YTlSSe [P-6m2] | N12 | m_h* (harmonic average over directions): 0.339 m0
KPbSb [P6_3mc, no. 186] | r2SCAN | m_h* (harmonic average over directions): 0.324 m0
CsLiSe [P-6m2, no. 187] | LDA (remark: doubtful) | m_h* (harmonic average over directions): 1.145 m0
Bi4Se3STe2 [Pm, no. 6] | OFR2 | m_h* (harmonic average over directions): 0.664 m0
ZnAsSe2S [P-1, no. 2] | LDA (remark: doubtful) | m_h* (harmonic average over directions): 0.644 m0
AgInSeTe [Cc] | mTASK | m_h* (harmonic average over directions): 0.264 m0
Mg2CdZnTe4 [Cm, no. 8] | BEEF-vdW | m_h* (harmonic average over directions): 0.390 m0 | polycrystalline shear modulus in the Voigt-Reuss-Hill approximation: 13.47 GPa | VRH-averaged elastic modulus E: 35.72 GPa | highest Gamma-point phonon wavenumber of the calculated cell: 257.0 1/cm | alloy formation enthalpy from the Cm parent compounds Cd3ZnTe4 and Mg3ZnTe4: 1.666 meV atom⁻¹ | ν_VRH: 0.326
Zn5STe4 [I-4m2, no. 119] | PBEsol | m_h* (harmonic average over directions): 0.203 m0 | polycrystalline shear modulus in the Voigt-Reuss-Hill approximation: 25.29 GPa | VRH-averaged elastic modulus E: 65.70 GPa | C11: 95.23 GPa | C12: 26.06 GPa
PbH2CdO2Cl2 [P3m1, no. 156] | PBEsol | m_h* (harmonic average over directions): 1.538 m0 | polycrystalline shear modulus in the Voigt-Reuss-Hill approximation: 11.61 GPa | VRH-averaged elastic modulus E: 31.98 GPa | C11: 67.16 GPa | C12: 42.64 GPa
AsB3O6 [C2] | r2SCAN | m_h* (harmonic average over directions): 3.322 m0 | polycrystalline shear modulus in the Voigt-Reuss-Hill approximation: 39.89 GPa | VRH-averaged elastic modulus E: 97.56 GPa | ν_VRH: 0.223 | polycrystalline longitudinal sound velocity: 5.958 km/s | S-wave velocity of the polycrystalline material: 3.558 km/s
Sc3InAl2N6 [P-3m1, no. 164] | LDA | m_h* (harmonic average over directions): 0.651 m0
Mg4Cd2Te3S3 [P1, no. 1] | r2SCAN | m_h* (harmonic average over directions): 0.573 m0
AgAl2AsSe2 [I-4m2] | r2SCAN | m_h* (harmonic average over directions): 0.402 m0
InGeI2Br [Cm, no. 8] | r2SCAN | m_h* (harmonic average over directions): 0.654 m0
Rb2LuScS4 [P-3m1, no. 164] | r2SCAN | m_h* (harmonic average over directions): 0.627 m0
MgSc2GeO6 [R3, no. 146] | r²SCAN+D3(BJ)-ATM (remark: doubtful) | m_h* (harmonic average over directions): 2.349 m0